formula & system & theory & remark & result \\
\hline
onefold-coordinated O dangling bond (one Si neighbour) near the interface of SiO2 on Si(001), model 3 & 5.3 Å into the amorphous SiO2 from interface 1, total charge 0, reaction: O-H → bare O + H on a nearby anion & r2SCAN & one path at one site in one model; not checked against measurements & forward barrier 2.89 eV; reverse barrier 0.45 eV; reaction energy (final less initial state) 2.44 eV \\
Ge dangling bond back-bonded to two Ge and one O near the GeO2/Ge(001) interface & 0.9 Å into the Ge from interface 1, total charge -1, reaction: Ge-H → H in one of that atom's back bonds & HSE06 & one path at one site in one model; a carrier stays in the bands, so the reacting atoms have another charge; not checked against measurements & forward barrier 1.42 eV; reverse barrier 0.61 eV; reaction energy (final less initial state) 0.81 eV \\
O vacancy near the interface of SiO2 on both polar faces of 4H-SiC & 5.6 Å into the amorphous SiO2 from interface 2, the C face, (000-1), of 4H-SiC against SiO2, total charge 0, reaction: Si-Si + H2O → Si-OH + H-Si & r²SCAN+rVV10 & one path at one site in one model; an end point may not be fully relaxed; not checked against measurements & forward barrier 1.88 eV; reverse barrier 3.18 eV; reaction energy (final less initial state) -1.30 eV \\
As dangling-bond defect (Ga2In back-bonded) in the near-interface region of the Al2O3/In0.5Ga0.5As(110) stack & 1.1 Å into the In0.5Ga0.5As from interface 2, the lower (110) face of In0.5Ga0.5As against Al2O3, total charge 0, reaction: As-H → bare As + H in a nearby bond & r2SCAN & one path at one site in one model; not checked against measurements & forward barrier 0.83 eV \\
Si₂Ge-back-bonded Ge dangling bond near the interface of SiO2 with strain-free Si0.75Ge0.25(001) & 1.4 Å into the Si0.75Ge0.25 from interface 1, total charge +1, reaction: Ge-H + H on an anion → bare Ge + H2 & HSE06 & one path at one site in one model; the reactants have a lower arrangement; this method missed its lab check & forward barrier 0.13 eV; reaction energy (final less initial state) -0.21 eV \\
a Ge dangling bond (backed by two Ge and one O) near the interface of Al2O3 on Ge(001) & 0.3 Å into the Ge from interface 2, the lower (001) face of Ge against Al2O3, total charge 0, reaction: Ge-H → H in one of that atom's back bonds & HSE06 & one path at one site in one model; the bonds that change differ from those named; not checked against measurements & forward barrier 1.08 eV \\
a regular Si-O bond near the interface of HfSiO4 on Si(001) & 0.1 Å into the Si from interface 1, the upper (001) face of Si against HfSiO4, total charge 0, reaction: among the atoms of Si-O + H2O, a step that breaks O-H and forms Si-O and O-H & r2SCAN & one path at one site in one model; a more direct path may be much lower; not checked against measurements & forward barrier 1.74 eV; reverse barrier 0.51 eV \\
Si₂Ge-back-bonded Ge dangling bond near the interface of SiO2 with strain-free Si0.5Ge0.5(001) & 0.5 Å into the Si0.5Ge0.5 from interface 2, total charge 0, reaction: Ge• + HCl → Ge-Cl + H & HISS & one path at one site in one model; a route with other bond changes is lower; the released atom ends up bonded, not free; not checked against measurements & forward barrier 0.82 eV; reverse barrier 1.44 eV \\
Si dangling bond with back-bonds to two Si and one Ge near the interface between the HfO2/SiO2 bilayer and Si0.5Ge0.5(001) pseudomorphic to Si & 0.5 Å into the Si0.5Ge0.5 from interface 1, the upper (001) face of Si0.5Ge0.5 against SiO2, total charge +1, reaction: Si-H → bare Si + H in a nearby bond & r2SCAN & one path at one site in one model; a carrier stays in the bands, so the reacting atoms have another charge; the same calculation in HSE06 missed its lab check & forward barrier 2.45 eV \\
O vacancy defect near the interface of an amorphous Al2O3 film with a β-Ga2O3(-201) substrate & 0.8 Å into the β-Ga2O3 from interface 2, total charge +1, reaction: H in the O vacancy → the vacancy + H on a nearby anion & HISS & one path at one site in one model; not checked against measurements & forward barrier 2.12 eV; reverse barrier 1.48 eV; reaction energy (final less initial state) 0.64 eV \\
N dangling bond (backed by two Ga and one Al) near the interface of SiO2 on the polar faces of Al0.25Ga0.75N & 0.8 Å into the Al0.25Ga0.75N from interface 2, the N face, (000-1), of Al0.25Ga0.75N against SiO2, total charge 0, reaction: N-H + H′2 → N-H′ + HH′ & r²SCAN+rVV10 & one path at one site in one model; not checked against measurements & forward barrier 2.14 eV; reverse barrier 2.14 eV; reaction energy (final less initial state) 0.00 eV \\
normal Si-N bond close to the Si(001)/Si4O5N2 interface & 0.9 Å into the Si from interface 1, total charge 0, reaction: Si-N + H2 → Si-H + H-N & HSE06 & one path at one site in one model; not checked against measurements & forward barrier 1.44 eV; reverse barrier 2.22 eV; reaction energy (final less initial state) -0.78 eV \\